Computed values

| formula | symmetry | system | functional | remark | result |
|---|---|---|---|---|---|
| monoclinic SnPb₂ZnSe₂S₂ | P2₁/m | - | B1WC | - | calculated band-gap energy 1.03 eV |
| monoclinic ZnCu₂SiO₄ | C2/m | (0 1 0) facet, 7.0 Å film | HSE06 | - | calculated minimum direct energy gap 2.350 eV |
| orthorhombic Ga₆PdNi₃Ca | Amm2 | - | r2SCAN | - | polycrystalline transverse sound velocity 2.550 km/s; Debye temperature (elastic) 343.1 K |
| TiNb2C | P63/mmc | - | PBEsol | - | volume per atom 14.7 A^3/atom |
| Ta2Nb | I4/mmm | (100) surface, 9.8 Å film | HISS+SOC | - | WF 3.63 eV |
| tetragonal Sn₄PbSeTe₄ | I4/mmm | (1 0 0) facet, 8.8 Å film | r2SCAN | - | average distance from each atom to its closest neighbor 2.948 angstrom; extent of the slab's atomic coordinates along the surface normal 7.802 angstrom; shortest nearest-neighbor distance 2.868 angstrom |
| Fr2VOF5 | I4mm | (100) surface, 9.5 Å film | r2SCAN | - | ionization potential (IP) 7.75 eV |
| Ta3MoS6Se2 | Imm2 | Bi substituting for Ta (next to 4 S and 2 Se), 1 in 6 | PET-OMat-S (machine-learned potential) | doubtful: it includes the strain energy of another functional's geometry | ΔE_sub 5.14 eV |